1. Zr$_{3}$Ta$_{2}$C$_{5}$, slab model of the (100) surface, around 14 Å thick, {211} surface in the parent cubic setting, substitutional Al on the outermost Ta sites: DFT (PBEsol) work function 5.10 eV
2. Cu$_{2}$ZnO$_{3}$ (100) surface in Pmmn, 5.9-Å-thick slab: DFT (PBEsol) work function 4.74 eV
3. PtZnIn, (110) film, about 11 Å thick, with Sn for the outermost In: HSE06 hybrid DFT work function 4.41 eV
4. Zr$_{4}$CoPt (100) surface in I422, 13.0-Å-thick slab: DFT-LDA work function 2.56 eV
5. ZrCoGe (100) surface in P4/nmm, 7.6-Å-thick slab: DFT (PBEsol) work function 3.98 eV
6. Zr6NO2 in Pnnm, (001) surface, 14.6 Å film: r2SCAN meta-GGA work function 2.92 eV
7. FePd$_{5}$ (010) surface in Cmmm, 22.9-Å-thick slab: HSE06 hybrid DFT work function 4.83 eV
8. RhNi$_{4}$ (110) surface in I4/mmm, 7.2-Å-thick slab: HSE12s (remark: doubtful: the run may have ended in a false, metastable or unconverged electronic or spin state) work function 4.15 eV